crystal	symmetry	case	theory	remark	result
4H-silicon carbide	P6_3mc	C_Si-Cl_C associate, 4H polytype, charge +1, on the C site with 4 Si at 1.88 to 1.90 Å and the Si site with 4 C at 1.88 to 1.89 Å, atom: Cl with 3 Si at 2.24 Å and 1 C at 2.65 Å, part of the defect	HSE06 ΔSCF on r²SCAN geometries	such values missed their lab check, which had only other elements	core-level Cl 2p binding-energy shift (relative to Cl on C's site at charge +3) -1.30 eV
α-aluminium oxide	R-3c	C_Al-Cl_O associate, charge +2, atom: Cl with 3 Al at 2.15 to 2.28 Å, 1 C at 2.60 Å and 6 O at 2.62 to 2.72 Å, part of the defect	r²SCAN ΔSCF	such values missed their lab check, which had only other elements	core-level Cl 2p binding-energy shift (relative to Cl on O's site at charge +1) -0.93 eV; initial-state part of the Cl 2p shift (relative to Cl on O's site at charge +1) -0.89 eV; final-state (screening) part of the Cl 2p shift (relative to Cl on O's site at charge +1) -0.04 eV